α-quartz SiO₂(0001) (bare, siloxane-bridged surface, no silanols), etch step (*O)2SiF2 + HF(g) → (*O)SiF3 + *OH (HF breaking the Si-O back bond; once the site has reacted with 2 HF), A_cell = 1.44 nm² | HSE06-D3(BJ)//r2SCAN+rVV10 with a CCSD(T) cluster correction (remark: r2SCAN+rVV10 missed its lab check on barriers) | activation energy from the adsorbed state: 1.03 eV | TS energy relative to isolated reactants: 0.82 eV | reverse activation energy: 1.06 eV
(2×1)-reconstructed Si(100) carrying one Br on every dimer atom, etch step (*Si)2SiBr2 + HBr(g) → (*Si)SiBr3 + *SiH (HBr breaking the Si-Si back bond; once the site has reacted with 1 Br2), 1.18 nm² slab cell | ωB97M-V//r2SCAN+rVV10 (remark: r2SCAN+rVV10 missed its lab check on barriers; a higher saddle may lie on the way; a lower path may exist; includes the strain of a crowded layer; one ligand starts as a bridge to another atom; other bonds change too; the saddle covers only a later part of the step) | activation energy from the adsorbed state: 2.62 eV | transition state energy with respect to the separated reactants: 2.41 eV | max_(i<j) (E_j − E_i) along the reaction path: 2.62 eV
hydrogen-covered germanium (001) 2×1 surface, reaction SnH4(g) + H* → SnH3* + H2(g) (exchange with a surface group; the two bonds swap partners) at a surface Ge atom, in-plane supercell area 2.56 nm² | rev-vdW-DF2//r2SCAN+rVV10 (remark: not checked against measurements) | activation energy from the adsorbed state: 1.42 eV | E_TS relative to separated reactants: 1.21 eV | reverse reaction barrier relative to the adsorbed product state: 1.92 eV | overall barrier height, largest energy difference between any state and a later, higher one, counting desorption: 1.42 eV